Simulation summary

BaMgAlSn2 (I-4m2), +2.25% shear strain between [001] and [100]; HISS; density of states within about 0.2 eV of the Fermi level 0.386 states/eV per atom; energy relative to the unstrained cell 1.001 meV/atom; shear stress 0.455 GPa
Br6Cs2Te (I4/mmm); GW (G0W0@r2SCAN); calculated smallest direct gap 3.921 eV
Ge3S3Se2Te (P3m1), on the lattice of Hf3S3Se2Te; DFT-LDA; density of states within about 0.2 eV of the Fermi level 0.461 states/eV per atom
InGa2Si (Pmmm), on the lattice of InGa2Al; HSE12; calculated band gap 0.00 eV
lithium mercury aluminum selenide LiHg2AlSe4 (I-4), +3% biaxial strain in the (110) plane; GGA-PBEsol (remark: without LO-TO splitting); top optical phonon 347 cm⁻¹
cadmium lead fluoride CdPbF6 (R-3), on the lattice of MgPbF6; GW (G0W0@HSE06); calculated smallest direct gap 6.056 eV
CaCl2I2Rb2 (I4/mmm), +2% biaxial strain in the (001) plane; DD-RSH-CAM; calculated band gap 6.77 eV
indium telluride In2Te5 (I4/m); r²SCAN; hole mass (harmonic mean over directions) 0.527 m_e
potassium sodium indium bromide K2NaInBr4 (P2/m); rev-vdW-DF2 (remark: doubtful: it includes the strain energy of another functional's geometry); energy of formation -1.70 eV per atom
NaHSe (P21/m); r2SCAN+D3(BJ) (remark: without LO-TO splitting); top optical phonon 2344 cm⁻¹
Cs2MgPbS4 (I-42m); r²SCAN; volume 30.8 Å³ per atom
magnesium zinc oxide Mg3ZnO4 (P4/mmm); B1WC; calculated band gap 4.21 eV
Ge3Si4Sn (P3m1); r²SCAN (remark: without LO-TO splitting); top optical phonon 464 cm⁻¹
chalcopyrite As2GeZn, -3% uniaxial strain along [100], other dimensions held; r²SCAN; energy relative to the unstrained cell 7.181 meV/atom; uniaxial stress, positive in tension -3.450 GPa
MnFeS2 (P-4m2); HSE; density of states within about 0.2 eV of the Fermi level 0.331 states/eV per atom; spin polarisation near the Fermi level 97.78 %; largest spin moment on one atom 3.927 μB
Ru-Ni compound Ru3Ni (P-6m2); r²SCAN; energy of formation 0.09 eV per atom
Y-Sc-Sn compound YScSn (P4/nmm); GGA-PBEsol; bulk modulus 70 GPa
CGe2Si (P3m1); DFT-LDA; density of states within about 0.4 eV of the Fermi level 0.164 states/eV per atom
ZnAl4P4S (R3m); MACE-MPA-0 (machine-learned potential); energy of formation -0.67 eV per atom
Mg-Pt-Zn compound MgPtZn (Amm2); PET-MAD-S 1.6 (machine-learned potential); bulk modulus 113 GPa
rubidium sodium indium fluoride Rb2NaInF6 (I4/m); HISS+SOC; calculated band gap 8.90 eV
Ca-Mg-Au-Al compound CaMgAuAl (Cmc2_1); PET-OMat-S (machine-learned potential); volume 22.2 Å³ per atom
CoNiO2Te2 (P4mm); OFR2; net moment 0.15 μB per atom
AlB4N5 (I-4m2); DFT-LDA (remark: doubtful: it includes the strain energy of another functional's geometry); energy of formation -1.43 eV per atom